{"compound": "α-GaN", "system": "N_i–Al_Ga pair, charge -1, atom: Ga with 4 N at 1.80 to 1.96 Å, 1.8 Å from the defect", "method": "r2SCAN", "ground-state partial charge on gallium from Bader analysis [e]": 1.59, "Bader charge difference Δq of Ga (defective minus pristine crystal) [e]": -0.02}
{"compound": "β-Ga2O3", "system": "Vac_O–N_O pair, charge +1, on the Ga site with 4 O at 1.84 to 1.87 Å, the O site with 4 Ga at 1.87 to 2.08 Å and the O site with 4 Ga at 1.87 to 2.08 Å", "method": "r2SCAN", "Ga Bader charge (one atom, 2.2 Å from the defect center) [e]": 1.88, "O Bader charge (one atom, 2.3 Å from the defect center) [e]": -1.29, "Ga Bader charge (one atom, 2.5 Å from the defect center) [e]": 1.87, "O Bader charge (one atom, 2.5 Å from the defect center) [e]": -1.29, "Ga Bader charge (one atom, 2.6 Å from the defect center) [e]": 1.87, "O Bader charge (one atom, 2.6 Å from the defect center) [e]": -1.27}
{"compound": "InGaZnO4", "space_group": "P2/m, #10", "system": "Pt_Ga, Ga and Zn ordered in rows, charge +1, atom: Ga with 5 O at 1.89 to 2.19 Å, 3.2 Å from the defect", "method": "r2SCAN", "ground-state partial charge on gallium from Bader analysis [e]": 1.91, "Bader charge difference Δq of Ga (defective minus pristine crystal) [e]": -0.02}